Calculated properties

dimerized Si(100) slab (2×1 reconstruction, one terminal H per dimer atom), band of the bend of CH bonded to two C (mixed with the C-O stretch of O bonded to C and Ir; the higher in wavenumber of 2 such; 2 modes per cell) at the reacting site after the step Si-H* + Ir(acac)3 → Si-Ir(acac)2* + Hacac, slab model with a cell area of 1.2 nm² by DFT-PBEsol (remark: the product may have lower forms) → intensity-weighted centroid of the harmonic frequencies 1169 cm⁻¹
hydroxyl-terminated α-Al₂O₃(0001) (15.3 μ-OH/nm²), band of the umbrella of CH3 bonded to Si (2 modes per cell) at the reacting site after the step O-H* + O-SiMe2(NMe2)* → (O)2SiMe2* + HNMe2 (earlier: SiMe2(NMe2)2 binds at O-H and loses NMe2 as HNMe2), slab model with a cell area of 1.4 nm² by DFT-PBEsol (remark: such values missed their lab check in r2SCAN+rVV10; the product may have lower forms) → intensity-weighted centroid of the harmonic frequencies 1200 cm⁻¹
anatase titania (I4₁/amd, #141), defect pair of Mg at the Ti position and H at an interstitial site, charge -1, C1 but nearly Cs symmetry, local vibrational mode: the highest of 2, mainly a stretch of O-H by RPBE at r2SCAN's lattice → ω_harm 3551 cm⁻¹
cubic BAs (F-43m), As on B's site next to interstitial H, charge -1, C3v symmetry, local vibrational mode: the highest of 2, mainly a stretch of As-H by HSE06 at r2SCAN's lattice → harmonic vibrational frequency (64-site supercell, single k-point) 1817 cm⁻¹